Simulation summary

[r²SCAN] ordered Hf0.2Ti0.8N(10-13) surface (space group No. 194): surface energy = 2.22 J/m2
[r²SCAN] La6RuGa2 (space group P-62m), (20-21) surface: surface energy = 0.81 J/m2
[r²SCAN] CaMg2Zr3N6(11-20) surface (space group No. 160): surface energy = 1.93 J/m2
[r²SCAN] BaCaPd4Si4 (space group Pmma), (013) surface: surface energy = 1.01 J/m2